Task: estimate the SevenNet-0 (machine-learned potential) result for Al4Ni3Co in Im-3m.
Answer: enthalpy of formation -0.66 eV atom⁻¹

Q: What does PBEsol give for TiNi2Zr in Fm-3m?
A: The enthalpy of formation is -0.34 eV atom⁻¹.

Task: estimate the PET-OMAD-S (machine-learned potential) result for Al3Ta in P4/mmm.
Answer: enthalpy of formation -0.11 eV atom⁻¹
Measurements on Al3Ta (I4/mmm) find a formation enthalpy of -26.1 kcal/mol (298 K).

Task: estimate the PET-OMat-S (machine-learned potential) result for Zn5Sr in P6/mmm.
Answer: enthalpy of formation -0.21 eV atom⁻¹

Task: estimate the SCAN result for half-Heusler AlLiGe.
Answer: enthalpy of formation -0.33 eV atom⁻¹

Q: What does SevenNet-0 (machine-learned potential) give for In2AlN2P in I-4m2 (remark: doubtful: it relaxed to a cell whose proportions differ from the given one's by over 8%)?
A: The enthalpy of formation is -0.25 eV atom⁻¹.

Q: What does BLYP+D3(BJ) give for Ba2PI in R-3m?
A: The enthalpy of formation is -1.91 eV atom⁻¹.

Task: estimate the PBEsol result for beta-NaN3 (started as R-3m).
Answer: enthalpy of formation -0.18 eV atom⁻¹
Experimentally, it has a formation enthalpy of 21.71 kJ/mol (298 K).

Task: estimate the LDA result for Ga4As3Sb in P3m1 (remark: doubtful: it includes the strain energy of another functional's geometry).
Answer: enthalpy of formation -0.23 eV atom⁻¹

Q: What does WC give for WAl5 in P6322?
A: The enthalpy of formation is -0.16 eV atom⁻¹.

Q: What does TPSS give for half-Heusler FeTaSb?
A: The enthalpy of formation is -0.25 eV atom⁻¹.

Q: What does MACE-MPA-0 (machine-learned potential) give for Ru2La in P6/mmm?
A: The enthalpy of formation is 0.00 eV atom⁻¹.

Q: What does r²SCAN give for Sn2PtPd in P-3m1?
A: The enthalpy of formation is -0.56 eV atom⁻¹.

Task: estimate the r²SCAN result for Al2GaN3 in I-4m2.
Answer: enthalpy of formation -1.33 eV atom⁻¹

Q: What does PET-MAD-S 1.6 (machine-learned potential) give for TiAl3-type InPd3 in I4/mmm?
A: The enthalpy of formation is -0.51 eV atom⁻¹.

Task: estimate the PET-OMAD-S (machine-learned potential) result for TaSiAs in P4/nmm.
Answer: enthalpy of formation -0.59 eV atom⁻¹

Task: estimate the PBEsol result for ZrHf2C3 in P-3m1.
Answer: enthalpy of formation -1.00 eV atom⁻¹

Q: What does PET-OMAD-S (machine-learned potential) give for Al2AgLa in P4/nmm?
A: The enthalpy of formation is -0.21 eV atom⁻¹.

Q: What does SCAN give for vacancy-ordered double perovskite SnCs2Cl6 (remark: doubtful: it includes the strain energy of another functional's geometry)?
A: The enthalpy of formation is -1.78 eV atom⁻¹.

Q: What does LAK give for Pb2SnS3 in I4/mmm (remark: doubtful: it includes the strain energy of another functional's geometry)?
A: The enthalpy of formation is -0.61 eV atom⁻¹.

Task: estimate the PBEsol result for shandite-type Ni3Sn2S2 in R-3m.
Answer: enthalpy of formation -0.46 eV atom⁻¹

Task: estimate the LDA result for Ag3Mg2Li in P-3m1.
Answer: enthalpy of formation -0.25 eV atom⁻¹

Q: What does PET-OMat-S (machine-learned potential) give for BGaP2 in R3m?
A: The enthalpy of formation is -0.15 eV atom⁻¹.

Q: What does r2SCAN+SOC give for MoTiN in I-4m2 (remark: doubtful: it includes the strain energy of another functional's geometry)?
A: The enthalpy of formation is -0.90 eV atom⁻¹.